DFT results

1. Ti3Te4 (space group C2/m), Te 3d core level, reference: NiTe2, in space group 164: DFT-r2SCAN BE relative to EF 572.57 eV, shift in binding energy -0.05 eV, initial-state contribution to the core-level shift -0.60 eV, relaxation contribution to the binding energy shift 0.56 eV
2. Ba2ZnSi2O7 (space group C2/c, no. 15), T/K = 300: DFT-r2SCAN frequency at 50% cumulative lattice thermal conductivity for 100 nm grains 57 1/cm, frequency at 90% cumulative lattice thermal conductivity for 100 nm grains 211 1/cm